r2SCAN+rVV10 gives a bilayer of H-MoSeTe (Te-Mo-Se from the bottom) on H-MoSeTe (Se-Mo-Te from the bottom) with its upper layer shifted 1/6 of the cell's long diagonal from AbA AbA stacking (sites lettered from the bottom, anions in capitals, AbA BcB is at 1/3) (remark: not checked against measurements) an energy relative to AbA BcB stacking of 42.44 meV per unit cell, a vertical distance between the nearest atomic planes of adjacent layers of 4.021 Å and a potential step (top vacuum minus bottom vacuum) of -4.6 mV.
r2SCAN+rVV10 predicts that a bilayer of H-WSTe (S-W-Te from the bottom) in AbA AbA stacking (sites lettered from the bottom, anions in capitals) (remark: not checked against measurements; rough, as the gap is nearly or fully closed) has an energy relative to AbA BcB stacking of 79.24 meV per unit cell, a vertical distance between the nearest atomic planes of adjacent layers of 3.937 Å and a potential step (top vacuum minus bottom vacuum) of 2740.9 mV.
LDA predicts that a bilayer of H-MoSTe (S-Mo-Te from the bottom) on H-MoSTe (Te-Mo-S from the bottom) in AbA AbA stacking (sites lettered from the bottom, anions in capitals) (remark: not checked against measurements; rough, as the gap is nearly or fully closed) has an energy relative to AbA BcB stacking of 88.69 meV per unit cell and a vertical distance between the nearest atomic planes of adjacent layers of 3.577 Å.